DFT results

Within RPBE, Cu on Nb's site in Al3Nb in I4/mmm (D022 structure) (remark: not checked against measurements) is found to have a formation energy relative to that of Cu's most stable site (extreme Al-rich limit, where a native defect costs no energy) of 0.00 eV, a formation energy relative to that of Cu's most stable site (extreme Nb-rich limit, where a native defect costs no energy) of 2.83 eV and a formation energy relative to that of Cu's most stable site (chemical potentials midway between their two extremes) of 0.92 eV.
Within DFT-r2SCAN, the Cu(Rh) defect in RhAl in Pm-3m, cubic (remark: not checked against measurements) is found to have a formation energy relative to that of Cu's most stable site (extreme Rh-rich limit, where a native defect costs no energy) of 2.51 eV, a formation energy relative to that of Cu's most stable site (extreme Al-rich limit, where a native defect costs no energy) of 0.00 eV and a formation energy relative to that of Cu's most stable site (chemical potentials midway between their two extremes) of 0.87 eV.
The Cu(Pt) defect in PtSi in Pnma, orthorhombic was studied in DFT-r2SCAN (remark: not checked against measurements; the crystal distorts easily, so it may depend on the cell), where its formation energy relative to that of Cu's most stable site (extreme Pt-rich limit, where a native defect costs no energy) equals 0.86 eV, its formation energy relative to that of Cu's most stable site (extreme Si-rich limit, where a native defect costs no energy) equals 0.00 eV and its formation energy relative to that of Cu's most stable site (chemical potentials midway between their two extremes) equals 0.30 eV.
Within DFT-r2SCAN, the Cu(Ti) defect in TiSi in Pnma, orthorhombic (remark: not checked against measurements) is found to have a formation energy relative to that of Cu's most stable site (extreme Ti-rich limit, where a native defect costs no energy) of 4.58 eV, a formation energy relative to that of Cu's most stable site (extreme Si-rich limit, where a native defect costs no energy) of 0.00 eV and a formation energy relative to that of Cu's most stable site (chemical potentials midway between their two extremes) of 1.07 eV.
Within DFT-PBEsol, Cu on Mo's site in Mo3Si in Pm-3n (remark: not checked against measurements) is found to have a formation energy relative to that of Cu's most stable site (extreme Mo-rich limit, where a native defect costs no energy) of 2.90 eV, a formation energy relative to that of Cu's most stable site (extreme Si-rich limit, where a native defect costs no energy) of 0.00 eV and a formation energy relative to that of Cu's most stable site (chemical potentials midway between their two extremes) of 1.04 eV.